Calculated properties

r2SCAN gives an O atom (bonded to 4 In; 2.85 Å from the defect) at interstitial H (charge +1; as a hydroxyl; nearest metals In at 2.5 Å, In at 2.6 Å, In at 2.7 Å, In at 2.8 Å and In at 2.9 Å) in non-crystalline In2O3 (remark: not checked against measurements; a learned potential made the glass; without the cell's charged background, about 0.2 eV higher per unit of positive charge; with the core hole its sign may differ) an initial-state contribution to the O 1s binding energy shift from the average over O atoms in the defect-free film of 0.23 eV and an initial-state O 1s core-level shift (CLS) from the same atom's binding energy in the pristine structure of 0.09 eV.

r2SCAN gives an O atom (bonded to 3 In and 1 Zn; 3.64 Å from the defect) at interstitial H (charge -1; as H on metal; nearest metals In at 1.8 Å, In at 2.2 Å, In at 2.8 Å, Ga at 3.6 Å and In at 3.6 Å) in amorphous In-Ga-Zn oxide (In:Ga:Zn = 3:1:1) (remark: not checked against measurements; a learned potential made the glass; the structure isn't a minimum in HSE06; usually not the lowest form at this charge; includes a lasting rearrangement of the glass; without the cell's charged background, about 0.2 eV higher per unit of positive charge; with the core hole its sign may differ) an initial-state contribution to the O 1s binding energy shift from the average over O atoms in the defect-free film of -0.10 eV and an initial-state O 1s core-level shift (CLS) from the same atom's binding energy in the pristine structure of 0.03 eV.

r2SCAN gives an O atom (bonded to 2 In, 1 Ga and 1 Zn; 3.28 Å from the defect) at interstitial H (charge -1; as H on metal; nearest metals In at 1.7 Å, Ga at 2.6 Å, In at 2.7 Å, Ga at 2.8 Å and Zn at 2.8 Å) in a-In–Ga–Zn–O with cation ratio In:Ga:Zn = 1:4:1 (remark: not checked against measurements; a learned potential made the glass; usually not the lowest form at this charge; without the cell's charged background, about 0.2 eV higher per unit of positive charge; with the core hole its sign may differ) an initial-state contribution to the O 1s binding energy shift from the average over O atoms in the defect-free film of 0.18 eV and an initial-state O 1s core-level shift (CLS) from the same atom's binding energy in the pristine structure of -0.04 eV.

r2SCAN predicts that an O atom (bonded to 2 Ga and 1 Zn; 3.14 Å from the defect) at an O vacancy holding one H (charge -1; as H on metal; the missing O was bonded to 2 Ga and 1 Zn; nearest metals Ga at 1.5 Å, Ga at 1.7 Å, Zn at 2.1 Å, Zn at 3.2 Å and Zn at 3.4 Å) in a-In–Ga–Zn–O with cation ratio In:Ga:Zn = 1:1:2 (remark: not checked against measurements; a learned potential made the glass; metals trap two of the electrons, and in HSE06 such forms are almost never as stable as charge +1; without the cell's charged background, about 0.2 eV higher per unit of positive charge; with the core hole its sign may differ) has an initial-state contribution to the O 1s binding energy shift from the average over O atoms in the defect-free film of 0.57 eV and an initial-state O 1s core-level shift (CLS) from the same atom's binding energy in the pristine structure of 0.01 eV.

r2SCAN gives an O atom (bonded to 3 Ga; 2.84 Å from the defect) at an O vacancy (charge +2; the missing O was bonded to 3 Ga; nearest metals Ga at 2.2 Å, Ga at 2.5 Å, Ga at 2.5 Å, Ga at 3.0 Å and Ga at 3.6 Å) in non-crystalline Ga2O3 (remark: not checked against measurements; a learned potential made the glass; without the cell's charged background, about 0.2 eV higher per unit of positive charge; with the core hole its sign may differ) an initial-state contribution to the O 1s binding energy shift from the average over O atoms in the defect-free film of 0.77 eV and an initial-state O 1s core-level shift (CLS) from the same atom's binding energy in the pristine structure of 0.12 eV.

r2SCAN predicts that an O atom (bonded to 2 In and 1 Ga; 2.42 Å from the defect) at interstitial H (charge -1; as a hydroxyl; nearest metals Ga at 2.3 Å, Ga at 2.6 Å, In at 2.6 Å, In at 2.9 Å and Ga at 3.1 Å) in In-Ga-O in the amorphous phase (In:Ga at. ratio 1:1) (remark: not checked against measurements; a learned potential made the glass; metals trap two of the electrons, and in HSE06 such forms are almost never as stable as charge +1; includes a lasting rearrangement of the glass; without the cell's charged background, about 0.2 eV higher per unit of positive charge; with the core hole its sign may differ) has an initial-state contribution to the O 1s binding energy shift from the average over O atoms in the defect-free film of 0.14 eV and an initial-state O 1s core-level shift (CLS) from the same atom's binding energy in the pristine structure of 0.11 eV.

r2SCAN gives an O atom (bonded to 3 In and 1 Zn; 3.64 Å from the defect) at an O vacancy holding one H (charge +1; as H on metal; the missing O was bonded to 3 In; nearest metals In at 2.0 Å, In at 2.3 Å, In at 2.3 Å, Zn at 3.0 Å and In at 3.4 Å) in In-Zn-O in the amorphous phase (In:Zn at. ratio 5:1) (remark: not checked against measurements; a learned potential made the glass; without the cell's charged background, about 0.2 eV higher per unit of positive charge; with the core hole its sign may differ) an initial-state contribution to the O 1s binding energy shift from the average over O atoms in the defect-free film of 0.65 eV and an initial-state O 1s core-level shift (CLS) from the same atom's binding energy in the pristine structure of 0.06 eV.

r2SCAN gives an O atom (bonded to 3 Zn; 3.56 Å from the defect) at interstitial H (charge +1; as a hydroxyl; nearest metals Ga at 2.4 Å, Zn at 2.4 Å, Ga at 2.6 Å, Ga at 3.1 Å and Ga at 3.3 Å) in Ga-Zn-O in the amorphous phase (Ga:Zn at. ratio 2:1) (remark: not checked against measurements; a learned potential made the glass; without the cell's charged background, about 0.2 eV higher per unit of positive charge; with the core hole its sign may differ) an initial-state contribution to the O 1s binding energy shift from the average over O atoms in the defect-free film of -0.96 eV and an initial-state O 1s core-level shift (CLS) from the same atom's binding energy in the pristine structure of -0.01 eV.

r2SCAN predicts that an O atom (bonded to 3 In; to 4 In without the defect; 3.41 Å from the defect) at an O vacancy (charge 0; the missing O was bonded to 1 In and 2 Ga; nearest metals Ga at 1.6 Å, In at 1.7 Å, Ga at 2.8 Å, Ga at 3.2 Å and Ga at 3.6 Å) in a-In–Ga–Zn–O with cation ratio In:Ga:Zn = 2:3:1 (remark: not checked against measurements; a learned potential made the glass; includes a lasting rearrangement of the glass; with the core hole its sign may differ) has an initial-state contribution to the O 1s binding energy shift from the average over O atoms in the defect-free film of -0.37 eV and an initial-state O 1s core-level shift (CLS) from the same atom's binding energy in the pristine structure of -0.43 eV.

r2SCAN gives an O atom (bonded to 3 Ga; 3.74 Å from the defect) at interstitial H (charge -1; as a hydroxyl; nearest metals Zn at 2.5 Å, Ga at 2.5 Å, Ga at 2.5 Å, Ga at 2.6 Å and Ga at 2.8 Å) in Ga-Zn-O in the amorphous phase (Ga:Zn at. ratio 5:1) (remark: not checked against measurements; a learned potential made the glass; metals trap two of the electrons; includes a lasting rearrangement of the glass; without the cell's charged background, about 0.2 eV higher per unit of positive charge; with the core hole its sign may differ) an initial-state contribution to the O 1s binding energy shift from the average over O atoms in the defect-free film of 0.11 eV and an initial-state O 1s core-level shift (CLS) from the same atom's binding energy in the pristine structure of 0.04 eV.

r2SCAN gives an O atom (bonded to 2 In and 2 Zn; 3.35 Å from the defect) at an O vacancy (charge +2; the missing O was bonded to 1 In, 1 Ga and 1 Zn; nearest metals Ga at 2.2 Å, In at 2.5 Å, Zn at 2.6 Å, In at 3.1 Å and Ga at 3.5 Å) in a-In–Ga–Zn–O with cation ratio In:Ga:Zn = 3:2:1 (remark: not checked against measurements; a learned potential made the glass; without the cell's charged background, about 0.2 eV higher per unit of positive charge; with the core hole its sign may differ) an initial-state contribution to the O 1s binding energy shift from the average over O atoms in the defect-free film of -0.28 eV and an initial-state O 1s core-level shift (CLS) from the same atom's binding energy in the pristine structure of 0.04 eV.

r2SCAN predicts that an O atom (bonded to 2 In and 1 Ga; 1.84 Å from the defect) at interstitial H (charge -1; as a hydroxyl; nearest metals In at 2.6 Å, In at 2.8 Å, In at 2.8 Å, In at 2.8 Å and Ga at 2.8 Å) in In-Ga-O in the amorphous phase (In:Ga at. ratio 2:1) (remark: not checked against measurements; a learned potential made the glass; metals trap two of the electrons, and in HSE06 such forms are almost never as stable as charge +1; includes a lasting rearrangement of the glass; without the cell's charged background, about 0.2 eV higher per unit of positive charge; with the core hole its sign may differ) has an initial-state contribution to the O 1s binding energy shift from the average over O atoms in the defect-free film of 0.30 eV and an initial-state O 1s core-level shift (CLS) from the same atom's binding energy in the pristine structure of 0.32 eV.

r2SCAN gives an O atom (neighbours Ga at 1.86 Å (which has 4 O), Zn at 1.97 Å (5 O), Zn at 2.03 Å (4 O), Zn at 2.07 Å (4 O)) in a-In–Ga–Zn–O with cation ratio In:Ga:Zn = 1:3:6 (defect-free quenched configuration #6) (remark: not checked against measurements; a learned potential made the glass) an initial-state contribution to the O 1s binding energy shift from the average over O atoms in the defect-free film of -0.04 eV.

r2SCAN predicts that an O atom (bonded to 1 In and 2 Ga; to 2 In and 2 Ga without the defect; 3.16 Å from the defect) at an O vacancy with one H 2.3 Å away (charge -1; as H on metal; the missing O was bonded to 3 In and 1 Ga; the metals nearest to the vacant site are Ga at 1.8 Å, In at 2.1 Å, In at 2.3 Å, In at 2.7 Å and Zn at 3.0 Å) in amorphous In-Ga-Zn oxide (In:Ga:Zn = 3:1:2) (remark: not checked against measurements; a learned potential made the glass; the structure isn't a minimum in HSE06; it may ionize in a larger cell; metals trap two of the electrons, and in HSE06 such forms are almost never as stable as charge +1; without the cell's charged background, about 0.2 eV higher per unit of positive charge; with the core hole its sign may differ) has an initial-state contribution to the O 1s binding energy shift from the average over O atoms in the defect-free film of -0.31 eV and an initial-state O 1s core-level shift (CLS) from the same atom's binding energy in the pristine structure of -0.41 eV.

r2SCAN predicts that an O atom (bonded to 2 Ga and 2 Zn; to 2 Ga and 1 Zn without the defect; 3.27 Å from the defect) at an O vacancy (charge 0; the missing O was bonded to 2 Ga and 2 Zn; nearest metals Ga at 1.5 Å, Ga at 1.6 Å, Zn at 2.5 Å, Zn at 2.8 Å and Zn at 3.3 Å) in amorphous In-Ga-Zn oxide (In:Ga:Zn = 1:1:4) (remark: not checked against measurements; a learned potential made the glass; includes a lasting rearrangement of the glass; with the core hole its sign may differ) has an initial-state contribution to the O 1s binding energy shift from the average over O atoms in the defect-free film of 0.27 eV and an initial-state O 1s core-level shift (CLS) from the same atom's binding energy in the pristine structure of -0.10 eV.

r2SCAN predicts that an O atom (bonded to 4 In; 2.77 Å from the defect) at interstitial H (charge -1; as H on metal; nearest metals In at 1.8 Å, Zn at 2.2 Å, Zn at 2.5 Å, In at 2.7 Å and In at 3.0 Å) in amorphous In-Zn oxide (In:Zn = 2:1) (remark: not checked against measurements; a learned potential made the glass; usually not the lowest form at this charge; includes a lasting rearrangement of the glass; without the cell's charged background, about 0.2 eV higher per unit of positive charge; with the core hole its sign may differ) has an initial-state contribution to the O 1s binding energy shift from the average over O atoms in the defect-free film of -0.17 eV and an initial-state O 1s core-level shift (CLS) from the same atom's binding energy in the pristine structure of 0.05 eV.

r2SCAN gives an O atom (bonded to 2 In and 1 Zn; 1.58 Å from the defect) at interstitial H (charge -1; as a hydroxyl; nearest metals In at 2.5 Å, In at 2.5 Å, In at 2.7 Å, Zn at 2.8 Å and In at 2.9 Å) in In-Zn-O in the amorphous phase (In:Zn at. ratio 1:1) (remark: not checked against measurements; a learned potential made the glass; it may ionize in a larger cell; metals trap two of the electrons, and in HSE06 such forms are almost never as stable as charge +1; without the cell's charged background, about 0.2 eV higher per unit of positive charge; with the core hole its sign may differ) an initial-state contribution to the O 1s binding energy shift from the average over O atoms in the defect-free film of -0.14 eV and an initial-state O 1s core-level shift (CLS) from the same atom's binding energy in the pristine structure of 0.58 eV.

r2SCAN gives an O atom (bonded to 3 Ga; 3.01 Å from the defect) at an O vacancy holding one H (charge -1; as H on metal; the missing O was bonded to 4 Ga; nearest metals Ga at 1.4 Å, Ga at 1.8 Å, Ga at 2.3 Å, Ga at 2.5 Å and Ga at 3.3 Å) in In-Ga-O in the amorphous phase (In:Ga at. ratio 1:5) (remark: not checked against measurements; a learned potential made the glass; it may ionize in a larger cell; metals trap two of the electrons, and in HSE06 such forms are almost never as stable as charge +1; without the cell's charged background, about 0.2 eV higher per unit of positive charge; with the core hole its sign may differ) an initial-state contribution to the O 1s binding energy shift from the average over O atoms in the defect-free film of -0.37 eV and an initial-state O 1s core-level shift (CLS) from the same atom's binding energy in the pristine structure of -0.14 eV.

r2SCAN predicts that an O atom (bonded to 3 Ga; to 4 Ga without the defect; 2.73 Å from the defect) at an O vacancy holding two H (charge +2; as one H on metal and a hydroxyl; the missing O was bonded to 2 In and 1 Ga; nearest metals Ga at 1.9 Å, In at 2.3 Å, In at 2.4 Å, In at 3.4 Å and Ga at 3.5 Å) in In-Ga-O in the amorphous phase (In:Ga at. ratio 1:2) (remark: not checked against measurements; a learned potential made the glass; includes a lasting rearrangement of the glass; without the cell's charged background, about 0.2 eV higher per unit of positive charge; with the core hole its sign may differ) has an initial-state contribution to the O 1s binding energy shift from the average over O atoms in the defect-free film of 0.14 eV and an initial-state O 1s core-level shift (CLS) from the same atom's binding energy in the pristine structure of -0.62 eV.

r2SCAN gives an O atom (bonded to 3 In; 3.26 Å from the defect) at interstitial H (charge -1; as H on metal; nearest metals In at 1.8 Å, In at 1.9 Å, Zn at 2.7 Å, Zn at 3.4 Å and In at 3.4 Å) in a-In–Ga–Zn–O with cation ratio In:Ga:Zn = 5:1:3 (remark: not checked against measurements; a learned potential made the glass; usually not the lowest form at this charge; includes a lasting rearrangement of the glass; without the cell's charged background, about 0.2 eV higher per unit of positive charge; with the core hole its sign may differ) an initial-state contribution to the O 1s binding energy shift from the average over O atoms in the defect-free film of -0.35 eV and an initial-state O 1s core-level shift (CLS) from the same atom's binding energy in the pristine structure of 0.00 eV.

r2SCAN gives an O atom (bonded to 2 In, 1 Ga and 1 Zn; 2.26 Å from the defect) at an O vacancy (charge +2; the missing O was bonded to 2 In, 1 Ga and 1 Zn; nearest metals Ga at 1.6 Å, Zn at 1.9 Å, In at 2.5 Å, In at 2.7 Å and In at 3.3 Å) in a-In–Ga–Zn–O with cation ratio In:Ga:Zn = 2:1:2 (remark: not checked against measurements; a learned potential made the glass; includes a lasting rearrangement of the glass; without the cell's charged background, about 0.2 eV higher per unit of positive charge; with the core hole its sign may differ) an initial-state contribution to the O 1s binding energy shift from the average over O atoms in the defect-free film of 0.42 eV and an initial-state O 1s core-level shift (CLS) from the same atom's binding energy in the pristine structure of 0.28 eV.

r2SCAN gives an O atom (bonded to 2 In, 1 Ga and 1 Zn; 3.37 Å from the defect) at an O vacancy with one H 4.3 Å away (charge +1; as H on metal; the missing O was bonded to 2 In and 1 Ga; the metals nearest to the vacant site are Ga at 1.9 Å, In at 2.4 Å, In at 2.9 Å, Zn at 3.3 Å and Zn at 4.0 Å) in low-density a-InGaZnO4 model with ρ = 4.75 g·cm⁻³ (remark: not checked against measurements; a learned potential made the glass; without the cell's charged background, about 0.2 eV higher per unit of positive charge; with the core hole its sign may differ) an initial-state contribution to the O 1s binding energy shift from the average over O atoms in the defect-free film of 0.00 eV and an initial-state O 1s core-level shift (CLS) from the same atom's binding energy in the pristine structure of -0.28 eV.

r2SCAN predicts that an O atom (bonded to 1 Ga and 3 Zn; 3.33 Å from the defect) at an O vacancy (charge +2; the missing O was bonded to 4 Zn; nearest metals Zn at 1.9 Å, Zn at 2.1 Å, Zn at 2.4 Å, Zn at 3.0 Å and Zn at 3.3 Å) in Ga-Zn-O in the amorphous phase (Ga:Zn at. ratio 1:2) (remark: not checked against measurements; a learned potential made the glass; without the cell's charged background, about 0.2 eV higher per unit of positive charge; with the core hole its sign may differ) has an initial-state contribution to the O 1s binding energy shift from the average over O atoms in the defect-free film of 0.62 eV and an initial-state O 1s core-level shift (CLS) from the same atom's binding energy in the pristine structure of 0.18 eV.

r2SCAN gives an O atom (neighbours Ga at 1.87 Å (which has 4 O), In at 2.13 Å (4 O), In at 2.28 Å (6 O), In at 2.40 Å (6 O); H at 2.15 Å; 2.15 Å from the defect) at an O vacancy with one H 2.2 Å away (charge -1; as H on metal; the missing O was bonded to 2 In and 2 Ga; the metals nearest to the vacant site are In at 1.5 Å, Zn at 1.7 Å, In at 2.3 Å, Ga at 2.8 Å and Ga at 3.7 Å) in amorphous In-Ga-Zn oxide (In:Ga:Zn = 4:2:3) (remark: not checked against measurements; a learned potential made the glass; metals trap two of the electrons, and in HSE06 such forms are almost never as stable as charge +1; without the cell's charged background, about 0.2 eV higher per unit of positive charge; with the core hole its sign may differ) an initial-state contribution to the O 1s binding energy shift from the average over O atoms in the defect-free film of -0.04 eV and an initial-state O 1s core-level shift (CLS) from the same atom's binding energy in the pristine structure of -0.41 eV.

r2SCAN predicts that an O atom (bonded to 3 In; 2.59 Å from the defect) at an O vacancy holding one H (charge +1; as H on metal; the missing O was bonded to 2 In and 2 Ga; nearest metals Ga at 1.9 Å, In at 2.3 Å, Ga at 2.4 Å, In at 2.5 Å and Ga at 3.4 Å) in In-Ga-O in the amorphous phase (In:Ga at. ratio 3:1) (remark: not checked against measurements; a learned potential made the glass; the structure isn't a minimum in HSE06; includes a lasting rearrangement of the glass; without the cell's charged background, about 0.2 eV higher per unit of positive charge; with the core hole its sign may differ) has an initial-state contribution to the O 1s binding energy shift from the average over O atoms in the defect-free film of 0.13 eV and an initial-state O 1s core-level shift (CLS) from the same atom's binding energy in the pristine structure of 0.41 eV.

r2SCAN predicts that an O atom (bonded to 4 Zn; 3.52 Å from the defect) at interstitial H (charge -1; as a hydroxyl; nearest metals Zn at 2.3 Å, Zn at 2.3 Å, Zn at 2.4 Å, Zn at 2.6 Å and Zn at 2.9 Å) in amorphous Ga-Zn oxide (Ga:Zn = 1:5) (remark: not checked against measurements; a learned potential made the glass; it may ionize in a larger cell; metals trap two of the electrons, and in HSE06 such forms are almost never as stable as charge +1; includes a lasting rearrangement of the glass; without the cell's charged background, about 0.2 eV higher per unit of positive charge; with the core hole its sign may differ) has an initial-state contribution to the O 1s binding energy shift from the average over O atoms in the defect-free film of -0.18 eV and an initial-state O 1s core-level shift (CLS) from the same atom's binding energy in the pristine structure of -0.21 eV.

r2SCAN predicts that an O atom (bonded to 1 In, 1 Ga and 1 Zn; 3.81 Å from the defect) at an O vacancy with one H 2.7 Å away (charge -1; as H on metal; the missing O was bonded to 2 In and 2 Zn; the metals nearest to the vacant site are In at 1.7 Å, Zn at 1.9 Å, In at 2.0 Å, Zn at 2.7 Å and Ga at 3.6 Å) in a-In–Ga–Zn–O with cation ratio In:Ga:Zn = 5:1:6 (remark: not checked against measurements; a learned potential made the glass; it may ionize in a larger cell; metals trap two of the electrons, and in HSE06 such forms are almost never as stable as charge +1; without the cell's charged background, about 0.2 eV higher per unit of positive charge; with the core hole its sign may differ) has an initial-state contribution to the O 1s binding energy shift from the average over O atoms in the defect-free film of -0.20 eV and an initial-state O 1s core-level shift (CLS) from the same atom's binding energy in the pristine structure of -0.07 eV.

r2SCAN predicts that an O atom (bonded to 2 Ga and 1 Zn; 3.36 Å from the defect) at an O vacancy (charge 0; the missing O was bonded to 1 Ga and 3 Zn; nearest metals Zn at 1.4 Å, Zn at 1.8 Å, Zn at 2.1 Å, Ga at 2.2 Å and Ga at 3.5 Å) in Ga-Zn-O in the amorphous phase (Ga:Zn at. ratio 1:1) (remark: not checked against measurements; a learned potential made the glass; with the core hole its sign may differ) has an initial-state contribution to the O 1s binding energy shift from the average over O atoms in the defect-free film of -0.09 eV and an initial-state O 1s core-level shift (CLS) from the same atom's binding energy in the pristine structure of 0.28 eV.

r2SCAN predicts that an O atom (bonded to 2 In, 1 Ga and 1 Zn; 3.46 Å from the defect) at an O vacancy (charge 0; the missing O was bonded to 1 In, 1 Ga and 1 Zn; nearest metals Ga at 1.7 Å, Zn at 1.7 Å, In at 2.9 Å, Ga at 3.1 Å and Ga at 3.2 Å) in a-In–Ga–Zn–O with cation ratio In:Ga:Zn = 1:2:1 (remark: not checked against measurements; a learned potential made the glass; includes a lasting rearrangement of the glass; with the core hole its sign may differ) has an initial-state contribution to the O 1s binding energy shift from the average over O atoms in the defect-free film of -0.07 eV and an initial-state O 1s core-level shift (CLS) from the same atom's binding energy in the pristine structure of 0.04 eV.

r2SCAN predicts that an O atom (bonded to 2 In and 2 Ga; 2.93 Å from the defect) at an O vacancy with one H 2.6 Å away (charge -1; as H on metal; the missing O was bonded to 3 In and 1 Zn; the metals nearest to the vacant site are Ga at 1.7 Å, In at 1.7 Å, In at 2.5 Å, In at 2.9 Å and Zn at 3.2 Å) in a-In–Ga–Zn–O with cation ratio In:Ga:Zn = 4:1:1 (remark: not checked against measurements; a learned potential made the glass; metals trap two of the electrons, and in HSE06 such forms are almost never as stable as charge +1; without the cell's charged background, about 0.2 eV higher per unit of positive charge; with the core hole its sign may differ) has an initial-state contribution to the O 1s binding energy shift from the average over O atoms in the defect-free film of 0.41 eV and an initial-state O 1s core-level shift (CLS) from the same atom's binding energy in the pristine structure of -0.11 eV.

r2SCAN gives an O atom (bonded to 3 In and 1 Zn; 3.82 Å from the defect) at an O vacancy holding one H (charge -1; as H on metal; the missing O was bonded to 1 In and 3 Zn; nearest metals Zn at 1.9 Å, Zn at 2.1 Å, Zn at 2.1 Å, In at 2.2 Å and Zn at 3.1 Å) in In-Zn-O in the amorphous phase (In:Zn at. ratio 1:3) (remark: not checked against measurements; a learned potential made the glass; it may ionize in a larger cell; metals trap two of the electrons, and in HSE06 such forms are almost never as stable as charge +1; without the cell's charged background, about 0.2 eV higher per unit of positive charge; with the core hole its sign may differ) an initial-state contribution to the O 1s binding energy shift from the average over O atoms in the defect-free film of 0.09 eV and an initial-state O 1s core-level shift (CLS) from the same atom's binding energy in the pristine structure of -0.21 eV.

r2SCAN predicts that an O atom (bonded to 2 In and 1 Ga; 3.08 Å from the defect) at an O vacancy with one H 2.7 Å away (charge -1; as H on metal; the missing O was bonded to 3 In; the metals nearest to the vacant site are Ga at 1.6 Å, In at 2.1 Å, In at 2.1 Å, In at 2.2 Å and In at 3.9 Å) in a-In–Ga–Zn–O with cation ratio In:Ga:Zn = 10:1:1 (remark: not checked against measurements; a learned potential made the glass; it may ionize in a larger cell; metals trap two of the electrons, and in HSE06 such forms are almost never as stable as charge +1; without the cell's charged background, about 0.2 eV higher per unit of positive charge; with the core hole its sign may differ) has an initial-state contribution to the O 1s binding energy shift from the average over O atoms in the defect-free film of 0.42 eV and an initial-state O 1s core-level shift (CLS) from the same atom's binding energy in the pristine structure of 0.17 eV.